CH3NCH2 adsorbed on Rh(111) by detailed balance with unit sticking on rev-vdW-DF2 (remark: this method missed its lab check on binding energies) → log10 of the desorption rate constant in s⁻¹ (200 °C) -0.2, log10 of the desorption rate constant in s⁻¹ (300 °C) 2.9, log10 of the desorption rate constant in s⁻¹ (400 °C) 5.1
Co(tmeda)Cl2 adsorbed on Al/Co-terminated CoAl(110), tmeda: tetramethylethylenediamine by detailed balance with unit sticking on rev-vdW-DF2 (remark: this method missed its lab check on binding energies; some starts fell apart, so it may be short-lived) → log10 of the desorption rate constant in s⁻¹ (200 °C) -2.2, log10 of the desorption rate constant in s⁻¹ (300 °C) 1.4, log10 of the desorption rate constant in s⁻¹ (400 °C) 4.0
SiCl3I adsorbed on Si-terminated Mo3Si(110) by detailed balance with unit sticking on rev-vdW-DF2 (remark: this method missed its lab check on binding energies; an adsorbed state has a lower form, perhaps behind a barrier) → log10 of the desorption rate constant in s⁻¹ (200 °C) 9.6, log10 of the desorption rate constant in s⁻¹ (300 °C) 10.8, log10 of the desorption rate constant in s⁻¹ (400 °C) 11.5
adsorbed CH3NH2 on Si-terminated tetragonal WSi2(112) by detailed balance with unit sticking on optB88-vdW//rev-vdW-DF2 (remark: the same calculation in rev-vdW-DF2 missed its lab check on binding energies) → log10 of the desorption rate constant in s⁻¹ (200 °C) 4.2, log10 of the desorption rate constant in s⁻¹ (300 °C) 6.3, log10 of the desorption rate constant in s⁻¹ (400 °C) 7.8
HCl adsorbed at the Al-terminated γ-TiAl(110) surface by detailed balance with unit sticking on r²SCAN+rVV10//rev-vdW-DF2 (remark: the same calculation in rev-vdW-DF2 missed its lab check on binding energies; the slab's lower magnetic state isn't used) → log10 of the desorption rate constant in s⁻¹ (200 °C) 11.6, log10 of the desorption rate constant in s⁻¹ (300 °C) 12.0, log10 of the desorption rate constant in s⁻¹ (400 °C) 12.2
atomic Cl adsorbate/Cu(111) system by detailed balance with unit sticking on optB88-vdW//rev-vdW-DF2 (remark: the same calculation in rev-vdW-DF2 missed its lab check on binding energies) → log10 of the desorption rate constant in s⁻¹ (200 °C) -21.0, log10 of the desorption rate constant in s⁻¹ (300 °C) -14.8, log10 of the desorption rate constant in s⁻¹ (400 °C) -10.5
MoCp2Cl2 adsorbed on Mo(110) by detailed balance with unit sticking on rev-vdW-DF2 (remark: this method missed its lab check on binding energies; some starts fell apart, so it may be short-lived) → log10 of the desorption rate constant in s⁻¹ (200 °C) -18.6, log10 of the desorption rate constant in s⁻¹ (300 °C) -12.2, log10 of the desorption rate constant in s⁻¹ (400 °C) -7.8
Hacac adsorbed on Si-terminated CoSi2(111), Hacac: acetylacetone (enol) by detailed balance with unit sticking on r²SCAN+rVV10//rev-vdW-DF2 (remark: the same calculation in rev-vdW-DF2 missed its lab check on binding energies) → log10 of the desorption rate constant in s⁻¹ (200 °C) 7.3, log10 of the desorption rate constant in s⁻¹ (300 °C) 9.3, log10 of the desorption rate constant in s⁻¹ (400 °C) 10.7
CH2CHCHCH2 on Ir(111) by detailed balance with unit sticking on r²SCAN+rVV10//rev-vdW-DF2 (remark: the same calculation in rev-vdW-DF2 missed its lab check on binding energies) → log10 of the desorption rate constant in s⁻¹ (200 °C) -10.7, log10 of the desorption rate constant in s⁻¹ (300 °C) -5.6, log10 of the desorption rate constant in s⁻¹ (400 °C) -2.0
SiBr2I2 on the silicon-terminated (021) surface of C49-phase TiSi2 (lattice parameters a < c < b) by detailed balance with unit sticking on rev-vdW-DF2 (remark: this method missed its lab check on binding energies; some starts fell apart, so it may be short-lived) → log10 of the desorption rate constant in s⁻¹ (200 °C) 12.2, log10 of the desorption rate constant in s⁻¹ (300 °C) 13.1, log10 of the desorption rate constant in s⁻¹ (400 °C) 13.6
BH2Cl on Co(0001) by detailed balance with unit sticking on rev-vdW-DF2 (remark: this method missed its lab check on binding energies) → log10 of the desorption rate constant in s⁻¹ (200 °C) -4.1, log10 of the desorption rate constant in s⁻¹ (300 °C) -0.5, log10 of the desorption rate constant in s⁻¹ (400 °C) 2.1
SiH3CH3 adsorbate on the Si termination of TiSi(210) (axis convention b < c < a) by detailed balance with unit sticking on rev-vdW-DF2 (remark: this method missed its lab check on binding energies) → log10 of the desorption rate constant in s⁻¹ (200 °C) 4.7, log10 of the desorption rate constant in s⁻¹ (300 °C) 6.8, log10 of the desorption rate constant in s⁻¹ (400 °C) 8.2
Ru(C6H6)(chd) adsorbed on Ru/Si-terminated CsCl-type RuSi(110), chd: 1,3-cyclohexadiene by detailed balance with unit sticking on r²SCAN+rVV10//rev-vdW-DF2 (remark: the same calculation in rev-vdW-DF2 missed its lab check on binding energies) → log10 of the desorption rate constant in s⁻¹ (200 °C) 7.5, log10 of the desorption rate constant in s⁻¹ (300 °C) 9.2, log10 of the desorption rate constant in s⁻¹ (400 °C) 10.4
MoI3* on Si-terminated Mo5Si3(110) by detailed balance with unit sticking on r²SCAN+rVV10//rev-vdW-DF2 (remark: the same calculation in rev-vdW-DF2 missed its lab check on binding energies) → log10 of the desorption rate constant in s⁻¹ (200 °C) -40.7, log10 of the desorption rate constant in s⁻¹ (300 °C) -30.3, log10 of the desorption rate constant in s⁻¹ (400 °C) -23.0
CO adsorbed on the Mo/N-terminated (001) surface of β-Mo2N by detailed balance with unit sticking on RPBE//rev-vdW-DF2 (remark: the same calculation in rev-vdW-DF2 missed its lab check on binding energies) → log10 of the desorption rate constant in s⁻¹ (200 °C) 2.0, log10 of the desorption rate constant in s⁻¹ (300 °C) 4.5, log10 of the desorption rate constant in s⁻¹ (400 °C) 6.2
W(CH3)6 on W(110) by detailed balance with unit sticking on optB88-vdW//rev-vdW-DF2 (remark: the same calculation in rev-vdW-DF2 missed its lab check on binding energies) → log10 of the desorption rate constant in s⁻¹ (200 °C) 7.1, log10 of the desorption rate constant in s⁻¹ (300 °C) 8.7, log10 of the desorption rate constant in s⁻¹ (400 °C) 9.7
adsorbed TiF4 on N/Ti-terminated TiN(100) by detailed balance with unit sticking on r²SCAN+rVV10//rev-vdW-DF2 (remark: the same calculation in rev-vdW-DF2 missed its lab check on binding energies) → log10 of the desorption rate constant in s⁻¹ (200 °C) -20.6, log10 of the desorption rate constant in s⁻¹ (300 °C) -13.9, log10 of the desorption rate constant in s⁻¹ (400 °C) -9.3
cyclo-CH2CH2CH2CH2CHCH adsorbed on Ru(10-15) by detailed balance with unit sticking on r²SCAN+rVV10//rev-vdW-DF2 (remark: the same calculation in rev-vdW-DF2 missed its lab check on binding energies) → log10 of the desorption rate constant in s⁻¹ (200 °C) -6.4, log10 of the desorption rate constant in s⁻¹ (300 °C) -2.3, log10 of the desorption rate constant in s⁻¹ (400 °C) 0.5
CoCp2 adsorbed on Co/Si-terminated CoSi(100) by detailed balance with unit sticking on rev-vdW-DF2 (remark: this method missed its lab check on binding energies) → log10 of the desorption rate constant in s⁻¹ (200 °C) 4.0, log10 of the desorption rate constant in s⁻¹ (300 °C) 6.4, log10 of the desorption rate constant in s⁻¹ (400 °C) 8.1
adsorbed SiCl2I2 on Ni/Si-terminated NiSi(111) by detailed balance with unit sticking on r²SCAN+rVV10//rev-vdW-DF2 (remark: the same calculation in rev-vdW-DF2 missed its lab check on binding energies) → log10 of the desorption rate constant in s⁻¹ (200 °C) 10.2, log10 of the desorption rate constant in s⁻¹ (300 °C) 11.3, log10 of the desorption rate constant in s⁻¹ (400 °C) 12.1
CH3C(CH2)CH3* on Al-terminated RuAl(100) by detailed balance with unit sticking on optB88-vdW//rev-vdW-DF2 (remark: the same calculation in rev-vdW-DF2 missed its lab check on binding energies) → log10 of the desorption rate constant in s⁻¹ (200 °C) 7.6, log10 of the desorption rate constant in s⁻¹ (300 °C) 9.3, log10 of the desorption rate constant in s⁻¹ (400 °C) 10.5
SiH3F on the Mo/Si-terminated (110) surface of tetragonal MoSi2 by detailed balance with unit sticking on rev-vdW-DF2 (remark: this method missed its lab check on binding energies) → log10 of the desorption rate constant in s⁻¹ (200 °C) 1.9, log10 of the desorption rate constant in s⁻¹ (300 °C) 4.3, log10 of the desorption rate constant in s⁻¹ (400 °C) 6.1
HCHO adspecies on the Al termination of CuAl2(001) (theta phase) by detailed balance with unit sticking on optB88-vdW//rev-vdW-DF2 (remark: the same calculation in rev-vdW-DF2 missed its lab check on binding energies) → log10 of the desorption rate constant in s⁻¹ (200 °C) -9.5, log10 of the desorption rate constant in s⁻¹ (300 °C) -4.9, log10 of the desorption rate constant in s⁻¹ (400 °C) -1.6
CH3CCH on Ni-terminated delta-Ni2Si(100) (axes b < a < c) by detailed balance with unit sticking on RPBE//rev-vdW-DF2 (remark: the same calculation in rev-vdW-DF2 missed its lab check on binding energies) → log10 of the desorption rate constant in s⁻¹ (200 °C) 5.9, log10 of the desorption rate constant in s⁻¹ (300 °C) 7.9, log10 of the desorption rate constant in s⁻¹ (400 °C) 9.2